Within RPBE//rev-vdW-DF2, the reaction AlH3(N(CH3)3)* → AlH2(N(CH3)3)* + H* on Al/Ir-terminated IrAl(110) precovered with 6.8 Cl per nm² (surface cell area 1.02 nm²) (remark: the saddle has no imaginary mode on a rigid slab) is found to have a ΔΔE_TS (covered − clean, each vs. gas phase) of 0.80 eV.

Within harmonic transition-state theory on rev-vdW-DF2, the reaction Ni(iPr-dad)* → Ni* + iPr-dad* on Ni/Si-terminated NiSi(111) (iPr-dad: 1,4-diisopropyl-1,4-diazabutadiene) (remark: this method missed its lab check on barriers; the saddle has no imaginary mode on a rigid slab) is found to have a log10(k_1/s⁻¹), forward step, T = 200 °C of 2.4.

Within r2SCAN ΔSCF on r2SCAN+rVV10 geometries, a Cl atom (bonded to Si; Cl-Si 2.09 Å; one of 2 alike) of intact adsorbed Si2Cl6 on bare (0001) β-Si3N4 (θ = 0.67 nm⁻²) (remark: not checked against measurements; the surface is metastable, as it has a lower form; partly dissociated, with a bond stretched by over 18%; at best metastable, as a reacted form is lower) is found to have a Cl 2p3/2 binding energy shift relative to Cl bonded to Si in gas-phase Si2Cl6 of -1.71 eV, a Cl 2p3/2 binding-energy shift excluding final-state relaxation, relative to Cl bound to Si in gaseous Si2Cl6 of -0.55 eV and a final-state term of ΔBE(Cl 2p3/2) vs. gas-phase Si2Cl6 (reference Cl bonded to Si) of -1.16 eV.

Within harmonic transition-state theory on rev-vdW-DF2, the reaction MoCl4* → MoCl3* + Cl* on Si-terminated Mo3Si(110) precovered with 7.4 CH3 per nm² (1.35 nm² cell) (remark: this method missed its lab check on clean surfaces' barriers; the layer has a lower arrangement that the search missed; the layer rearranges into a higher form than its reference, and a lower one may exist; may be too fast, as any rise to the separated fragments isn't counted) is found to have a log10(k_1/s⁻¹), forward step, T = 200 °C of -1.5, a log10(k_1/s⁻¹), forward step, T = 300 °C of 0.3, a log10(k_1/s⁻¹), forward step, T = 400 °C of 1.6 and a log10 γ (reaction probability per gas-phase collision with the surface, no blocking by the layer, 300 °C) of -13.4.

Within r2SCAN + transition-state theory with a kT/h prefactor, an As dangling bond (backed by two Ga and one In) near the interface of Al2O3 on In0.5Ga0.5As(110) (1.1 Å into the In0.5Ga0.5As from interface 2, the lower (110) face of In0.5Ga0.5As against Al2O3, total charge 0, reaction: As-H → bare As + H in a nearby bond) (remark: one path at one site in one model; the products have a lower arrangement; not checked against measurements) is found to have a common logarithm of the zero-point-corrected back-reaction rate in s⁻¹ at 125 °C of 8.8 and a common logarithm of the zero-point-corrected back-reaction rate in s⁻¹ at 400 °C of 10.7.

An O atom (neighbours Zn at 1.92 Å (which has 4 O), Zn at 1.97 Å (4 O), Zn at 1.98 Å (5 O), Zn at 2.25 Å (5 O)) in amorphous gallium zinc oxide with an atomic Ga:Zn ratio of 1:5 (quenched structure 7 without defects, reorganized into a lower-energy form, spectrum broadened by 1 eV, energy scale aligned using the measured ZnO peak) was studied in r2SCAN with half a core hole (remark: not checked against measurements; a learned potential made the glass), where its cross section at the 1st of 3 maxima in the O K-edge NEXAFS spectrum equals 1.35 Mb, its σ_abs at O K-edge peak 2 of 3 equals 0.76 Mb and its O K-edge XANES intensity at the top of peak 3 of 3 (as a cross section) equals 0.63 Mb.

An N atom (bonded to 3 Si at 1.77 to 1.82 Å; 2.9 Å from the defect's centre; 0.9 Å into the 4H-SiC from the interface at the C face (000-1) of 4H-SiC) at interstitial H (charge -1; 0.2 Å into the amorphous SiO2 from the interface at the C face (000-1) of 4H-SiC) in a stack of nitrided 4H-SiC/SiO2 stack with (0001) and (000-1) interfaces was studied in HSE06 (remark: one small model of the interface; atoms move off their sites), where its nitrogen partial atomic charge (IAO scheme, ground state) equals -1.04 e.

Within optB88-vdW//rev-vdW-DF2, the reaction SiH3Br* → SiH3* + Br* on Sc/Si-terminated ScSi(010) (axes c < a < b) (remark: the same calculation in rev-vdW-DF2 missed its lab check; the saddle has no imaginary mode on a rigid slab; it probably has a faster way to split; the saddle is mainly another motion than the bond's breaking) is found to have a transition-state energy relative to the adsorbed reactant of 0.01 eV and a transition-state energy relative to the gas-phase reactant of -1.73 eV.

The ligand transfer F* + AlH(CH3)2 → H* + AlF(CH3)2, which hands H to a top Al atom (originally bonded to 2 O and 2 F) on fluorinated alpha-Al2O3(0001), 10.2 F/nm² (1.37 nm² surface cell) was studied in transition-state theory on rev-vdW-DF2//r2SCAN+rVV10 (remark: r2SCAN+rVV10 missed its lab check on barriers; a higher saddle may lie on the way; a lower path may exist; the products lie above the transition state; the saddle may be that of another motion; the starting site has a lower form), where its base-10 logarithm of the forward rate constant in s⁻¹ at 150 °C, with the adsorbed state as the initial state equals 9.7, its base-10 logarithm of the forward rate constant in s⁻¹ at 250 °C, with the adsorbed state as the initial state equals 10.2 and its base-10 logarithm of the forward rate constant in s⁻¹ at 350 °C, with the adsorbed state as the initial state equals 10.5.

A Hf dopant on an Al site complexed with a Hf dopant on an Al site in wurtzite AlN (lowest formation energy configuration for each q) was studied in HSE06 (remark: the spin is unsure; not checked against measurements), where its V_rel (q = 0) equals 17.8 Å^3, its dE_f/dε for biaxial strain in the (001) plane, tension positive, q = 0 equals -469 meV/%, its strain derivative of the defect formation energy for uniaxial stress along [100] (tensile strain positive), charge state 0, minimum over defect orientations equals -191 meV/% and its rate of change of the formation energy with uniaxial-stress tensile strain along [100], q = 0, highest value over orientations equals -117 meV/%.

Within r2SCAN-D4//ωB97X-D3(BJ), the encounter complex in the gas-phase protolytic reaction of Hf(CH3O)2(NH2)2 with NH3 yielding Hf(CH3O)(NH2)3 and CH3OH (spin singlet) (remark: not checked against measurements) is found to have an enthalpy minus the summed enthalpies of the isolated reactants, all at 298 K of -59.3 kJ mol⁻¹.

Within r2SCAN+rVV10, Ge,Ti-codoped polar orthorhombic Hf0.5Zr0.5O2 (Pca2₁) with 3.12% Ge and 3.12% Ti on the cation sites (stress-free, one Hf15Zr15GeTiO64 SQS, homogeneous ferroelectric reversal, oxygen shifting across the cation planes via the Pbcm phase) is found to have a mean anion travel with respect to the cation sublattice of 0.741 Å and an effective anion charge averaged over the switching path of -2.04 e.